| crystal | space group | functional | calculated band gap [eV] |
|---|---|---|---|
| FrLiMgI4 | Ama2 | DFT-r2SCAN | 4.57 |
| barium ferrate | #62 | r2SCANh | 2.88 |